Computed values

hybrid DFT (HSE06) run on Ni2CuSn in Pmmm finished: ΔEf = -0.11 eV/atom